Computed values

SnTa₂GeO₈ (space group I-4, tetragonal) by MACE-MPA-0 (machine-learned potential) => VRH shear modulus G 34.92 GPa, Young's modulus (Voigt–Reuss–Hill average) 97.44 GPa, highest Γ-point phonon frequency of the simulation cell 718.6 1/cm
VBGe2 (space group P3m1) by PET-MAD-S 1.6 (machine-learned potential) => VRH shear modulus G 31.56 GPa, Young's modulus (Voigt–Reuss–Hill average) 83.50 GPa, elastic stiffness coefficient c11 144.6 GPa, elastic stiffness coefficient c12 70.74 GPa, elastic stiffness coefficient c13 29.64 GPa, elastic stiffness coefficient c33 160.4 GPa
BiGa₆PO₁₄ (space group R3m, rhombohedral) by GFN1-xTB (tight binding) => VRH shear modulus G 32.36 GPa, Young's modulus (Voigt–Reuss–Hill average) 86.69 GPa, elastic stiffness coefficient c11 156.8 GPa, elastic stiffness coefficient c12 78.61 GPa, elastic stiffness coefficient c13 52.03 GPa, elastic stiffness coefficient c33 138.7 GPa
ordered Mo₀.₂₅W₀.₇₅O₂ (space group P-6m2, hexagonal) by PET-OMAD-S+D3(BJ) (machine-learned potential) => VRH shear modulus G 59.38 GPa, Young's modulus (Voigt–Reuss–Hill average) 149.2 GPa, highest Γ-point phonon frequency of the simulation cell 711.9 1/cm
LuScSbBi (space group R3m, rhombohedral) by PET-OMAD-S (machine-learned potential) => VRH shear modulus G 22.38 GPa, Young's modulus (Voigt–Reuss–Hill average) 59.20 GPa, elastic stiffness coefficient c11 79.21 GPa, elastic stiffness coefficient c12 35.48 GPa, elastic stiffness coefficient c13 49.01 GPa, elastic stiffness coefficient c33 77.76 GPa
In₂S₃ (indium(III) sulfide) (space group R-3c, rhombohedral) by PBE => VRH shear modulus G 22.69 GPa, Young's modulus (Voigt–Reuss–Hill average) 61.52 GPa, elastic stiffness coefficient c11 113.0 GPa, elastic stiffness coefficient c12 64.69 GPa, elastic stiffness coefficient c13 45.81 GPa, elastic stiffness coefficient c33 103.5 GPa
Pb₄Pd (space group Ccce, orthorhombic) by PET-MAD-S 1.6 (machine-learned potential) => VRH shear modulus G 11.84 GPa, Young's modulus (Voigt–Reuss–Hill average) 32.40 GPa, highest Γ-point phonon frequency of the simulation cell 121.9 1/cm, VRH Poisson's ratio 0.369, longitudinal wave speed cL in a polycrystal 2.265 km s⁻¹, S-wave velocity of the polycrystalline material 1.033 km s⁻¹
Si₃GeSn₂ (space group P3m1, trigonal) by PET-OMAD-S (machine-learned potential) => VRH shear modulus G 30.25 GPa, Young's modulus (Voigt–Reuss–Hill average) 78.14 GPa, elastic stiffness coefficient c11 108.9 GPa, elastic stiffness coefficient c12 41.91 GPa, elastic stiffness coefficient c13 35.38 GPa, elastic stiffness coefficient c33 119.3 GPa